DFT results

r2SCAN+rVV10 run on trigonal Rh-In compound Rh2In3 (space group P-3m1), at 16 GPa finished: density of states within about 0.2 eV of the Fermi level = 0.548 states/eV per atom
DFT (PBEsol) run on Hf2GeN4 (space group I-42d), +1.2% uniaxial strain along [001] finished: energy relative to the unstrained cell = 1.342 meV/atom, uniaxial stress, positive in tension = 2.821 GPa
r2SCAN meta-GGA run on monoclinic ZnSiP2 (space group Cm) finished: calculated band gap = 0.6 eV; vs expt.: ZnSiP2 (chalcopyrite, I-42d): band gap = 2.15 eV (single crystal, 77 K, pseudodirect, lowest of three valence bands, polarized optical absorption)
r2SCAN+rVV10 run on orthorhombic Mn-Pt-Ni compound MnPtNi4 (space group Cmmm) (remark: doubtful: it includes the strain energy of another functional's geometry) finished: formation energy = -0.2 eV/atom
PET-OMat-S+D3(BJ) (machine-learned potential) run on Ga2MoWO8F2 (space group P-4m2), +1.6% uniaxial strain along [100] finished: volume = 14 Å³/atom
r2SCAN meta-GGA run on eta-Hf3N2 (space group R-3m), at 4.5 GPa finished: volume = 14 Å³/atom
DFT (PBEsol) run on GaAl2B2P5 (space group R3m) (remark: doubtful) finished: mean electronic relative permittivity = 9.843, mean lattice thermal conductivity at 300 K = 24.06 W/(m K), lattice thermal conductivity across the c axis at 300 K = 28.76 W/(m K), lattice thermal conductivity along the c axis at 300 K = 14.67 W/(m K), mean lattice thermal conductivity at 300 K with a single isotope of each element = 24.59 W/(m K), long-wavelength refractive index (mean over directions) = 3.137
HSE06+D3(BJ) run on BiSbAs2 (space group R3m), +0.5% uniaxial strain along [1-100] finished: density of states within about 0.2 eV of the Fermi level = 0.132 states/eV per atom, energy relative to the unstrained cell = 0.171 meV/atom, uniaxial stress, positive in tension = 0.405 GPa